DFT results

TiSi$_{2}$ (space group #63), one O atom captured by the Si monovacancy, energetically most favorable Si site by r2SCAN+rVV10 on rescaled r2SCAN geometries (remark: not checked against measurements) -> log10 of the vacancies per host atom needed to trap half of the O (100 °C) -17.3, log10 of the vacancies per host atom needed to trap half of the O (400 °C) -9.9, log10 of the vacancies per host atom needed to trap half of the O (800 °C) -6.5
Ti2AlC (space group P63/mmc), O trapped at a vacancy of Ti by RPBE on rescaled r2SCAN geometries (remark: not checked against measurements; the lone vacancy reconstructs, with one Al atom moved from its own site to a site of Ti) -> log10 of the vacancies per host atom needed to trap half of the O (100 °C) -10.0, log10 of the vacancies per host atom needed to trap half of the O (400 °C) -5.8, log10 of the vacancies per host atom needed to trap half of the O (800 °C) -3.9
Au (space group #225), one oxygen atom captured by a single vacancy by PBEsol on rescaled r2SCAN geometries (remark: not checked against measurements) -> log10 of the vacancies per host atom needed to trap half of the O (100 °C) -9.4, log10 of the vacancies per host atom needed to trap half of the O (400 °C) -5.6, log10 of the vacancies per host atom needed to trap half of the O (800 °C) -3.9
Pd$_{2}$Si (space group #189), one O atom captured by the Pd monovacancy, energetically most favorable Pd site by PBEsol on rescaled r2SCAN geometries (remark: not checked against measurements; the whole cell distorts, so it may depend much on the cell's size) -> log10 of the vacancies per host atom needed to trap half of the O (100 °C) -15.7, log10 of the vacancies per host atom needed to trap half of the O (400 °C) -8.7, log10 of the vacancies per host atom needed to trap half of the O (800 °C) -5.4
Al (space group Fm-3m), O trapped at a vacancy by RPBE on rescaled r2SCAN geometries (remark: not checked against measurements) -> log10 of the vacancies per host atom needed to trap half of the O (100 °C) -2.2, log10 of the vacancies per host atom needed to trap half of the O (400 °C) -1.5, log10 of the vacancies per host atom needed to trap half of the O (800 °C) -1.2
Ni3Si (space group Pm-3m), O trapped at a vacancy of Si by DFT-r2SCAN (remark: not checked against measurements) -> log10 of the vacancies per host atom needed to trap half of the O (100 °C) -20.7, log10 of the vacancies per host atom needed to trap half of the O (400 °C) -12.0, log10 of the vacancies per host atom needed to trap half of the O (800 °C) -7.9
Ru (space group #194), one oxygen atom captured by a single vacancy by RPBE on rescaled r2SCAN geometries (remark: not checked against measurements) -> log10 of the vacancies per host atom needed to trap half of the O (100 °C) -34.4, log10 of the vacancies per host atom needed to trap half of the O (400 °C) -19.2, log10 of the vacancies per host atom needed to trap half of the O (800 °C) -12.2
PtAl2 (space group Fm-3m), O trapped at a vacancy of Al by DFT-r2SCAN (remark: not checked against measurements; a lower, broken-up form of the interstitial isn't counted) -> log10 of the vacancies per host atom needed to trap half of the O (100 °C) -12.6, log10 of the vacancies per host atom needed to trap half of the O (400 °C) -7.1, log10 of the vacancies per host atom needed to trap half of the O (800 °C) -4.5
TaC (space group Fm-3m), O trapped at a vacancy of C by RPBE on rescaled r2SCAN geometries (remark: not checked against measurements) -> log10 of the vacancies per host atom needed to trap half of the O (100 °C) -64.1, log10 of the vacancies per host atom needed to trap half of the O (400 °C) -35.7, log10 of the vacancies per host atom needed to trap half of the O (800 °C) -22.5
RhSi (space group Pnma), O trapped at a vacancy of Si by PBEsol on rescaled r2SCAN geometries (remark: not checked against measurements) -> log10 of the vacancies per host atom needed to trap half of the O (100 °C) -23.6, log10 of the vacancies per host atom needed to trap half of the O (400 °C) -13.3, log10 of the vacancies per host atom needed to trap half of the O (800 °C) -8.6
Nb (space group Im-3m), O trapped at a vacancy by DFT-r2SCAN (remark: not checked against measurements) -> log10 of the vacancies per host atom needed to trap half of the O (100 °C) -10.5, log10 of the vacancies per host atom needed to trap half of the O (400 °C) -5.9, log10 of the vacancies per host atom needed to trap half of the O (800 °C) -3.8
Os (space group #194), one oxygen atom captured by a single vacancy by RPBE on rescaled r2SCAN geometries (remark: not checked against measurements) -> log10 of the vacancies per host atom needed to trap half of the O (100 °C) -47.1, log10 of the vacancies per host atom needed to trap half of the O (400 °C) -26.3, log10 of the vacancies per host atom needed to trap half of the O (800 °C) -16.6